| crystal | symmetry | system | method | remark | result |
|---|---|---|---|---|---|
| TiNiSi | P-62m | (21-31) surface | r²SCAN | - | surface formation energy 2.4 J/m² |
| Li2Ba2AgAsTe2 | P3m1 | (01-12) surface | r2SCAN+rVV10 | - | surface formation energy 0.5 J/m² |
| CaV3Sb4 | #69 | - | r²SCAN | - | net magnetization 0.0 μB per atom |
| CsPt2Ge2 | #69 | - | r²SCAN | - | shear modulus G 17 GPa; Young modulus 44 GPa |
| Li2ZrO3 | Cmcm | - | r²SCAN | - | shear modulus G 90 GPa; Young modulus 215 GPa |
| LaMoO4 | #15 | - | r2SCAN+U | - | shear modulus G 55 GPa; Young modulus 144 GPa |
| Co3Ni (111) | #221 | - | r²SCAN | - | surface formation energy 2.3 J/m² |
| K3Co12Sn2As34 | #12 | - | r²SCAN | the magnetic order is undecided | largest site-resolved magnetic moment 0.12 Bohr magnetons; saturation magnetization 0.01 T; abs(P(E_F)) 51 % |
| hexagonal BiPO4 | #152 | - | r²SCAN | - | shear modulus G 42 GPa; Young modulus 104 GPa |
| Ca7BeV4O12 | P3m1 | - | HSE | - | theoretical energy gap 2.6 eV |
| ThPtGe | #216 | - | HSE | - | theoretical smallest direct gap 0.87 eV; theoretical band gap with SOC 0.55 eV |
| SrY3GaS3 | #221 | - | r²SCAN | - | theoretical energy gap 0.0 eV |
| FeCoAlSi (110) | #216 | - | PET-MAD | - | machine learning force field (MLFF) energy of nondissociative H2O adsorption at MLFF-relaxed geometries -0.54 eV |
| SnSe2 | #186 | - | r2SCAN+rVV10 | - | net magnetization 0.0 μB per atom |
| Bi3InS6 | #206 | - | r2SCAN+rVV10 | - | average volume per atom 26 A^3/atom |
| Mn4Nb2O9 | #165 | - | r2SCAN+U | - | formation enthalpy -2.5 eV/atom |